Q: What does r2SCAN+D4 give for monoclinic CdSb2S3Br2 (P21/m)?
A: The electron effective mass m* is 0.68 m0.

Task: estimate the r2SCAN result for hexagonal MgTi2CN2 (P63/mmc).
Answer: shear modulus of elasticity 135.9 GPa and Young's modulus (Y) 340 GPa

Task: estimate the optB86b-vdW result for HgCdO2 (C2/m).
Answer: crystal density 8.86 g/cm3 and E_hull (compound itself excluded from the hull) -13 meV per atom

Q: What does r2SCAN, of the electrons alone, at long wavelengths give for monoclinic PbICl (C2/m)?
A: The Δn is 0.324 and the n is 2.472.

Task: estimate the PBEsol, for the best-conducting or the mean polarisation result for MgHf2N3 (R3m) (wavelength: 633, thickness: 10).
Answer: lowest plasmon excitation energy (polarization-averaged or polarized along the best-conducting direction) 1.53 eV and photon energy at which the imaginary part of the interband dielectric function reaches 1 (highest-conductivity polarization or polarization average) 1.40 eV

Q: What does r2SCAN give for MoPt (P4/mmm)?
A: The crystal density is 15.90 g/cm3, the E_hull (compound itself excluded from the hull) is 65 meV per atom, the E_coh is 5.92 eV per atom and the total DOS at the Fermi energy is 0.56 per eV per atom.
Experimentally, MoPt (phase not stated) has a density of 15.7 g/cm³ (approximate).

Task: estimate the r2SCAN+rVV10 result for Na2ZnSe2 (Ibam).
Answer: V/N 23 Å³/atom

Task: estimate the r2SCAN result for cubic perovskite CsSrF3 (remark: without LO-TO splitting).
Answer: highest optical phonon frequency at Γ 355 cm⁻¹

Task: estimate the RPBE result for rhombohedral SrAg4As2 (R-3m) (compare: mixture).
Answer: E_g (RPBE) 0.00 eV

Q: What does at 0 K, r2SCAN+rVV10 give for monoclinic Cs2AgAuI4 (Cm)?
A: The largest component of the clamped Pockels tensor is 9.88 pm/V, the clamped (n³r)_max is 68.2 pm/V and the largest clamped electro-optic figure of merit n³r/ε with ε along the field is 8.50 pm/V.

Q: What does r2SCAN give for monoclinic NbMoO5(OH) (Pc)?
A: The net magnetization is 0.0 μ_B/atom.

Task: estimate the r2SCAN result for Hg2Zn2(SO4)3 (C2/c).
Answer: V/N 14 Å³/atom

Q: What does r2SCAN+D4 give for monoclinic TiNbS6 (Cm)?
A: The E_form is -1.1 eV per atom.

Q: What does r2SCAN+rVV10, averaged at 300 K give for rhombohedral PbBr2 (R-3m)?
A: The average effective mass of holes is 1.369 m0.

Task: estimate the r2SCAN, for the best-conducting or the mean polarisation result for hexagonal MgPd2Sn (P63/mmc) (remark: above a zero of ε1 at 3.35 eV that is too damped to count).
Answer: lowest plasmon excitation energy (polarization-averaged or polarized along the best-conducting direction) 13.83 eV

Task: estimate the r2SCAN result for tetragonal Li2HgSnSe4 (I-42m) (remark: without LO-TO splitting).
Answer: highest optical phonon frequency at Γ 350 cm⁻¹